First-principles data

| Compound | Symmetry | System | Functional | Remark | E − E(P4mm) [meV/atom] |
|---|---|---|---|---|---|
| rhombohedral BaO$_{3}$Ti | - | - | r2SCAN meta-GGA | - | -2.06 |
| cubic PbTiO3 | Pm-3m | started as Pmmm | DFT (PBEsol) | - | 15.91 |
| cubic O$_{3}$SrTi | - | - | DFT (PBEsol) | - | 0.02 |
| L10 FeNi | - | - | MS2 | doubtful: it includes the strain energy of another functional's geometry | -46.44 |
| 2H-CuInO2 | P63/mmc | - | SevenNet-0 (machine-learned potential) | - | -389.6 |